First-principles data

The recoil ejection of N from the surface of TiN(111), with a full layer of F in the places of the next N (kick along the outward normal to the N atom, which has 6 N-Ti bonds to the surface and lies 2.45 Å below the highest atom, 0.93 nm² cell at 0 K, one trajectory after a recoil of 17.59 eV) was studied in r2SCAN molecular dynamics, where its normal kinetic energy of the N atom at 3.53 fs equals 15.54 eV, its normal kinetic energy of the N atom at 7.41 fs equals 12.18 eV, its normal kinetic energy of the N atom at 11.01 fs equals 10.19 eV, its normal kinetic energy of the N atom at 15.86 fs equals 7.36 eV, its normal kinetic energy of the N atom at 21.78 fs equals 4.56 eV and its normal kinetic energy of the N atom at 27.89 fs equals 3.14 eV.